Simulation summary

Task: estimate the r2SCAN meta-GGA result for dicalcium germanide (Pnma).
Answer: shear modulus 24 GPa and E 59 GPa

Task: estimate the derived from HSE06, and from the study of a defect (r2SCAN, against HSE06's band edges, with one trapped carrier's self-interaction removed) result for a Be atom occupying a B lattice site in CaGe(BO₃)₂ (R-3).
Answer: depth of the dopant acceptor level from the nearest band edge 2.03 eV